Calculated properties

We ran PBE0-D3(BJ)//ωB97X-D3(BJ) on the gas-phase protolysis Pt(CH3)CpF2 + HF → PtCpF3 + CH4 (remark: the same calculation in ωB97M-V missed its lab check on activation energies) and found that its enthalpy of the singlet transition state relative to the separated reactants at 298 K is 210.2 kJ/mol. When the protonolysis reaction InHF2(g) + H2(g) → InH2F(g) + HF(g) is calculated with ωB97M-V//ωB97X-D3(BJ) (remark: this method missed its lab check on activation energies), the enthalpy of the singlet transition state relative to the separated reactants at 298 K is 77.0 kJ/mol.